1. karrooite (magnesium dititanate), oxygen 1s core state: HSE06 hybrid DFT binding energy with respect to the top of the valence band 526.29 eV